| Compound | Symmetry | System | Theory | Remark | Result |
|---|---|---|---|---|---|
| yttrium-doped Al₀.₇₅Sc₀.₂₅N, rocksalt phase, doping level 16.7% of cation sites | - | stress-free, Al₂₈Sc₁₂Y₈N₄₈ SQS supercell, one configuration | r2SCAN+rVV10 | - | effective coordination number of N 5.4; mean bond length of N 2.132 Å |
| gas-phase electron-impact dissociative ionization e + MoF₄(NH₂) → MoF₃(NH₂)⁺ + F + 2e | - | - | B2GP-PLYP-D3(BJ)//ωB97X-D3(BJ) | not checked against measurements | thermochemical threshold energy at 0 K 12.74 eV |
| InGaZnO4 | P2/m | Ga on Zn's site next to Zn on Ga's site, Ga and Zn ordered in rows, charge +1, spin 1/2, about C1 symmetry, nucleus: Zn with 4 O at 1.93 to 2.05 Å, part of the defect, 2.49 Å from the atom with the most spin | PBEsol on HSE06 geometries | - | quadrupole coupling eQVzz/h of ⁶⁷Zn 9.24 MHz; net spin on the atom (in its Voronoi cell) 0.031 electrons |
| wurtzite AlN with 4.17% Ca and 2.08% Ta on the cation sublattice | - | zero stress, one Al₄₅Ca₂TaN₄₈ SQS supercell, coherent switching path through the planar layered-hexagonal structure | HSE06 on r2SCAN+rVV10 geometries | not checked against measurements | switching barrier 202.5 meV per formula unit |
| diamond cubic elemental silicon | Fd-3m | point defect B_{Si}, net charge -1 per defect, number density 1 x 10^20/cm^3, scattering by free charge carriers excluded | r2SCAN + T-matrix and Boltzmann transport | this method missed its lab check on dopants that give free carriers | mean phonon-defect scattering rate from the mass change alone (1 THz) 0.0097 ns⁻¹; mean phonon-defect scattering rate from the mass change alone (1.5 THz) 0.050 ns⁻¹; mean phonon-defect scattering rate from the mass change alone (2 THz) 0.17 ns⁻¹; mean phonon-defect scattering rate from the mass change alone (3 THz) 1.1 ns⁻¹; mean phonon-defect scattering rate from the mass change alone (4 THz) 6.2 ns⁻¹; mean phonon-defect scattering rate from the mass change alone (6 THz) 25 ns⁻¹ |
| alpha-cristobalite SiO₂ (101) surface carrying 4.9 × 10¹⁴ single silanols/cm² | - | band of the skeletal bend at C bonded to Mo and O (mixed with the skeletal bend at Mo bonded to five C and O; antisymmetric Mo-C stretch of C bonded to Mo and O; the 4th highest in wavenumber of 4 such; 5 modes per cell) at the reacting site after the step Mo(CO)6 → Mo(CO)5* + CO, 1.6 nm² supercell | r2SCAN+rVV10 | not checked against measurements; the product may have lower forms; less sure, as it couples to atoms that were held | infrared intensity (per cell, field normal to the surface) 4.5 km/mol |
| lone Co ad-atom on Ru(0001) | - | - | transition-state theory on RPBE with r2SCAN+rVV10's prefactor | the same calculation in r2SCAN+rVV10 missed its lab check on barriers | rate per path of hopping in the easiest direction (25 °C) 1.7e+08 s⁻¹; rate per path of hopping in the easiest direction (100 °C) 1.2e+09 s⁻¹; rate per path of hopping in the easiest direction (250 °C) 1.1e+10 s⁻¹; rate per path of hopping in the easiest direction (400 °C) 3.7e+10 s⁻¹ |
| Cr(CO)₂⁺ + CO + 2e⁻ channel in electron ionization of gas-phase Cr(CO)₃ | - | - | r2SCAN-D4//ωB97X-D3(BJ) | not checked against measurements; a ground state's spin is unsure | thermochemical threshold energy at 0 K 7.62 eV |
| a-InGaZnO (In:Ga:Zn = 3:1:1) | - | Zn atom (bonded to 4 O; 3.37 Å from the defect) at an O vacancy holding one H (charge -1; as H on metal; the missing O was bonded to 3 In; nearest metals In at 1.8 Å, In at 1.9 Å, In at 2.1 Å, Ga at 3.5 Å and In at 3.7 Å) | r2SCAN meta-GGA | such values missed their lab check; a learned potential made the glass; it may ionize in a larger cell; metals trap two of the electrons, and in HSE06 such forms are almost never as stable as charge +1 | quadrupole coupling C_Q of ⁶⁷Zn -12.1 MHz; field-gradient asymmetry η 0.69 |
| gas-phase reaction InF → In + F | - | - | ωB97M-V//PBE0-D3(BJ) in PySCF | not checked against measurements; spin-orbit coupling is treated only roughly | bond dissociation enthalpy at 298 K 517.7 kJ/mol |
| MoO₂F* → MoO₂* + F* on Mo(110) precovered with 10.7 O/nm² | - | 1.12 nm² surface supercell | rev-vdW-DF2 | this method missed its lab check on clean surfaces' barriers; the layer rearranges into a higher form than its reference, and a lower one may exist; the layer has a lower arrangement that the search missed; the barrier may be too high, as the path starts above the reactants' lowest state; the surface itself rearranges | activation barrier from the adsorbed reactant 2.20 eV; reverse activation barrier from the separately adsorbed products 1.10 eV |
| isolated indium atom on a free-standing hexagonal BN monolayer with a quadruple vacancy, formed by removing one B atom and the three atoms bonded to it | - | - | RPBE on r2SCAN+rVV10 geometries | not checked against measurements | barrier to pass through the sheet from where it lands 3.31 eV |
| an NbOI2-type monolayer of NbOCl2 | - | at +1% biaxial strain, relaxed from a polar start | HSE06 on r2SCAN+rVV10 geometries | not checked against measurements | theoretical band gap 1.92 eV |
| polar orthorhombic (Pca21) ZrO2 with Al on 6.25% of the cation sites, Ge on 3.12% of the cation sites and compensating vacancies on 1.56% of the O sites | - | stress-free, one quasi-random Zr29Al2GeO63 cell, single domain, axis 1 the long one and 3 along the polarization as counted from fluorite | DFT (PBEsol) | not checked against measurements; the polar phase is strongly distorted | elastic constant C11 290 GPa; elastic constant C22 369 GPa; elastic constant C33 380 GPa; elastic constant C23 132 GPa; elastic constant C13 96 GPa; elastic constant C12 120 GPa |
| alpha-Al2O3 | R-3c | Cu on Al's site, charge 0, spin 1, about C3 symmetry, nucleus: O with 4 Al at 1.85 to 1.98 Å, 4.18 Å from the atom with the most spin, mean of 3 alike | HSE06 hybrid DFT | - | isotropic ¹⁷O hyperfine coupling a -1.62 MHz; axial ¹⁷O hyperfine coupling b (A∥ = a + 2b) -0.81 MHz; quadrupole coupling eQVzz/h of ¹⁷O 2.36 MHz; field-gradient asymmetry η 0.54; net spin on the atom (in its Voronoi cell) 0.008 electrons; net p spin on the atom (in its PAW sphere) 0.007 electrons |
| fluorinated (-111) facet of m-HfO₂ carrying 18.3 F per square nanometre | - | ligand transfer F* + AlCl(CH3)2 → Cl* + AlF(CH3)2, which hands Cl to a top Hf atom (originally bonded to 5 F and 3 O; already with 1 Cl in place of as many F), surface unit cell of 1.31 nm² | r2SCAN+rVV10 | the starting surface has a lower form; the surface is metastable, as it has a lower form | Bader charge of the reacting Hf atom at the transition state 2.75 e; Bader charge of the reacting F atom at the transition state -0.84 e; Bader charge of the reacting Al atom at the transition state 2.44 e; Bader charge of the reacting Cl atom at the transition state -0.66 e |
| perovskite SrTiO₃ supercell of 8 formula units with 1 Sr replaced by Ti and another 1 Sr removed | - | most stable configuration found, fully relaxed, Pm symmetry, pseudocubic a ≤ b ≤ c, clamped single-domain values at 0 K | DFT-LDA | the same calculation in r2SCAN+rVV10 missed its lab check; functionals give different space groups; the cell is polar, so this may be a frozen ferroelectric's response; omits the quantum motion that keeps real SrTiO3 non-polar | mean static permittivity 80.8; static permittivity along a 156; static permittivity along b 57.2; static permittivity along c 29.2 |
| HfO₂:Sr (Pca2₁, 3.12% cation-site substitution, 1.56% of O sites vacant for charge balance) | - | (111) thin film under -3% biaxial strain, one quasirandom Hf₃₁SrO₆₃ supercell | DFT (PBEsol) | not checked against measurements | mean static permittivity (at fixed strain) 21.4; static permittivity normal to the film (at fixed strain) 23.7; mean optical permittivity 5.11; static permittivity along the long axis a (at fixed strain) 18.8; static permittivity along b (at fixed strain) 22.1; static permittivity along the polar axis c (at fixed strain) 23.2 |
| one antimony atom incorporated on the scandium sublattice of Al₃Sc at 2.6 Å below the Al/Sc-terminated (111) face | - | relaxed Sb position: off-site | RPBE on rescaled rev-vdW-DF2 geometries | the same calculation in rev-vdW-DF2 missed its lab check on pure metals | substitution energy (Sb taken from gaseous SbH3 minus 3/2 H2, Sc returned to solid Sc) 1.60 eV; segregation energy (from the like site 4.9 Å deep, negative if this site is favored) -0.96 eV |
| gaseous LaCl3(PH3)⁺ | - | doublet, cation of: trichloro(phosphine)lanthanum | ωB97X-D3(BJ) | - | zero-point energy 0.851 eV; lowest harmonic wavenumber 42 cm-1; highest harmonic wavenumber 2583 cm-1 |
| gas-phase reaction Al(acac)I2 → Al(CH3C(O)CHC(CH2)O)I2 + H | - | acac: acetylacetonate | a collision-limit estimate on CCSD(T)//PBE0-D3(BJ) with Lindemann falloff | not checked against measurements | log10 of an upper bound on the rate constant in s⁻¹ (300 °C, in 100 Pa of N2) -19.0 |
| Cl atom transfer from adsorbed Ta(CH₃)₃Cl₂ to the Si-terminated TaSi₂(10-12) surface, leaving Ta(CH₃)₃Cl* | - | - | RPBE//rev-vdW-DF2 | this method puts whole depositions too far uphill | reaction energy (each species adsorbed separately) -0.59 eV |
| Al | Fm-3m | cleavage through a sheet of Ni on Al sites in the (111) plane, 3.63 Ni per nm² or 1 per 4 primitive cells of the plane, neutral cell, cut between atomic planes 2.30 Å apart | r2SCAN meta-GGA | - | traction (at a rigid opening of 0.25 Å) 12.7 GPa; traction (at a rigid opening of 0.45 Å) 15.8 GPa; traction (at a rigid opening of 0.5 Å) 16.0 GPa; traction (at a rigid opening of 0.65 Å) 15.2 GPa; traction (at a rigid opening of 0.9 Å) 12.1 GPa; traction (at a rigid opening of 1.4 Å) 6.62 GPa |
| porous organosilicate glass (SiCOH) with two methyl groups to three Si (modelled as Si27C18O45H54) | - | one Xe atom, at one cell's bottleneck, centred 2.45 Å from the nearest atom of the undisturbed glass, closest contact Xe to H 2.88 Å | r2SCAN+rVV10 | not checked against measurements; the glass is a bond-switching model; the top is approximate, as no saddle converged | barrier to permeation (highest point of the easiest path through the glass, relative to the free gas) -0.07 eV; barrier to diffusion (highest point of the easiest path through the glass, relative to the lowest site) 0.25 eV; zero-point correction to the barrier to permeation 0.01 eV |